DFT results

When tetragonal Zr4NbN4 [I4/m, #87] is calculated with r2SCAN, the mass per unit volume is 7.29 g/cm^3, the energy relative to the most stable decomposition products is 56 meV atom⁻¹, the cohesive energy (E_coh) is 7.05 eV/atom and the D(EF) is 0.33 per eV per atom.